DFT results

triclinic GaSH (space group #1)
functional: r2SCAN+rVV10
calculated widest gap in the density of states around E_F: 2.617 eV
calculated gap between the highest occupied and lowest unoccupied levels: 2.617 eV

orthorhombic ZrIrGa2 (space group #63), (001) surface plane, 12.8 Å slab
functional: r²SCAN
mean nearest-neighbor separation: 2.593 Å
film thickness (nucleus to nucleus): 12.17 Å
shortest interatomic distance d_min: 2.500 Å

monoclinic AgAlSTe (space group #9)
functional: HSE06
V/N: 25.7 Å^3/atom

YNi2Sb2 (space group P4/nmm)
functional: PBEsol
remark: without LO-TO splitting
highest optical phonon frequency at Γ: 263 1/cm

SrMg6AlIn (space group P4mm)
functional: MS-B86bl
ΔE_f: -0.12 eV atom⁻¹

monoclinic Y3Sc2AlN6 (space group #8)
functional: r²SCAN
ΔE_f: -1.81 eV atom⁻¹

UNi4Sn (space group F-43m), neutral Ni-on-Sn antisite, 24-atom cell, from the pure elements
functional: PET-OMat-S (machine-learned potential)
formation energy E_f: -0.79 eV

triclinic Ti3Se5 (space group #2), neutral Ti vacancy defect (site 3 of 4), calculated in a cell of 32 atoms
functional: HISS
near-Fermi-level density of states (DOS, window half-width ≈ 0.4 eV): 0.304 states/eV per atom

SrMgZn2Ge2 (space group P-3m1), (11-20) surface, 4.3 Å film
functional: r2SCAN+SOC
near-Fermi-level density of states (DOS, window half-width ≈ 0.2 eV): 0.146 states/eV per atom

monoclinic Hf3N4 (space group #12), Zr on the Hf site (site 2 of 2), substitution level 1/12
functional: r²SCAN
remark: doubtful
ΔE_sub: 0.18 eV

tetragonal AlGaTeSe4 (space group #82)
functional: LDA
calculated band gap: 1.36 eV

trigonal SrAu2AgAl2 (space group #164), (11-20) surface plane, 8.8 Å slab
functional: r2SCAN+rVV10
near-Fermi-level density of states (DOS, window half-width ≈ 0.2 eV): 0.476 states/eV per atom

orthorhombic Zr4Ag3AuZn8 (space group #44)
functional: PET-OMAD-S (machine-learned potential)
V/N: 16.5 Å^3/atom

tetragonal Sc4SiGeO10 (space group #119)
functional: PBEsol
electron effective mass m*: 0.69 m_0

orthorhombic ZrMo2ReS8 (space group #25)
functional: vdW-DF-cx
near-Fermi-level density of states (DOS, window half-width ≈ 0.4 eV): 0.429 states/eV per atom

monoclinic In2Al (space group #15), (001) surface plane, 13.3 Å slab
functional: WC
remark: doubtful: it includes the strain energy of another functional's geometry
specific surface energy: 0.60 J m⁻²

tetragonal MgC2 (space group #136), (110) surface plane, 5.5 Å slab
functional: MGGAC
electron affinity χ: 2.98 eV

hexagonal ThCd2 (space group #191)
functional: r²SCAN
near-Fermi-level density of states (DOS, window half-width ≈ 0.4 eV): 0.743 states/eV per atom

orthorhombic TaNb5Ga2N2 (space group #38)
functional: PET-OMat-S (machine-learned potential)
Voigt–Reuss–Hill shear modulus: 79.53 GPa
VRH-averaged elastic modulus E: 209.3 GPa
highest Γ-point phonon frequency of the simulation cell: 592.9 1/cm
ΔH_mix relative to Ta3GaN (Cmcm) and Nb3GaN (Cmcm): -4.054 meV atom⁻¹
ν_VRH: 0.316
longitudinal wave speed c_L in a polycrystal: 5.702 km/s

monoclinic Hf5SSe9 (space group #8)
functional: r2SCAN+D3(BJ)
calculated direct gap E_g,dir: 0.991 eV

orthorhombic SrSn5 (space group #71), (010) surface plane, 6.9 Å slab
functional: PET-MAD-S 1.6 (machine-learned potential)
specific surface energy: 0.59 J m⁻²

tetragonal Sc2Cu2Bi (space group #127)
functional: MACE-MPA-0 (machine-learned potential)
softest optical mode frequency at q = 0 (negative if unstable): 61.06 1/cm

trigonal MgCd2STe2 (space group #156)
functional: r²SCAN
electron effective mass m*: 0.17 m_0

monoclinic ScBi2S4Cl (space group #12), I on the S site (next to 1 Bi and 2 Sc), substitution level 1/12
functional: r²SCAN
unit-cell parameter a: 12.81 Å
lattice constant b: 3.982 Å
⟨d_NN⟩ (dopant site, 3-fold coordination): 3.091 Å
relative variation of the volume per atom: 4.586 %

rhombohedral Na2TcI6 (space group #148), 2D sheet, 3-layer slab
functional: vdW-DF3-opt1
near-Fermi-level density of states (DOS, window half-width ≈ 0.2 eV): 1.138 states/eV per atom

V2Pd3 (space group Cmcm), (001) surface, 8.7 Å film
functional: MS-B86bl
near-Fermi-level density of states (DOS, window half-width ≈ 0.2 eV): 1.077 states/eV per atom

trigonal Hf2ZrC2N (space group #164), neutral Zr-on-Hf antisite defect, calculated in a cell of 24 atoms
functional: r2SCAN+SOC
near-Fermi-level density of states (DOS, window half-width ≈ 0.4 eV): 0.153 states/eV per atom

monoclinic Cu4SnSiS6 (space group #8)
functional: HSE06
V/N: 19.1 Å^3/atom

Ga2SeS4 (space group I4/m)
functional: PBEsol
electron effective mass m*: 0.27 m_0

KTaO3 (space group C2/m), Ti substituting for Ta (5-fold site), 25% Ti
functional: r²SCAN
total spin moment per cell: 1 μB
highest spin magnetic moment among all atomic sites: 0.316 μB

orthorhombic Zr3TiTa2Ge4 (space group #38)
functional: PET-OMat-S (machine-learned potential)
Θ_D (elastic): 383.0 K

hexagonal Hf6AlAs2 (space group #189)
functional: HSE06
near-Fermi-level density of states (DOS, window half-width ≈ 0.2 eV): 0.212 states/eV per atom